Calculated properties

Q: What does r2SCAN on r2SCAN+rVV10 geometries give for an O atom (in C5H10O2; bonded to C, and to Si of the surface) of reacted tBuCOOH (turned into C6H13O2 (with CH3 from the slab, on Si)) on a-SiO2 with CH3 bonded to surface Si at 4.1 groups/nm² (surface coverage 0.69 nm⁻²) (remark: one small patch, and a learned potential made the glass; other products may be lower)?
A: The ground-state Bader charge of O is -1.40 e, the net Bader charge of the core-ionized oxygen atom, core-hole charge included is -0.80 e and the Bader electrons gained by the adsorbate upon core-hole creation (overestimates the charge transfer) is 0.30.